Computed values

When L12-ordered Au3Cu (+1% (110) biaxial strain) is calculated with PET-MAD-S 1.6 (machine-learned potential) (remark: without LO-TO splitting), the highest optical phonon frequency at Γ is 151 cm^-1. When Ga6P2As3Sb (space group P-4m2) (+1% (001) biaxial strain) is calculated with HSE06 (remark: without LO-TO splitting), the highest optical phonon frequency at Γ is 358 cm^-1. When sodium zirconate (space group Cmmm) is calculated with PBEsol (remark: without LO-TO splitting), the highest optical phonon frequency at Γ is 575 cm^-1. When phosphorus pentaselenide (space group Fdd2) is calculated with PBEsol (remark: without LO-TO splitting), the highest optical phonon frequency at Γ is 380 cm^-1.